Simulation summary

compound	space group	method	non-SOC r2SCAN band gap [eV]
Cs2Ag2TiSe4	C222	r²SCAN	1.59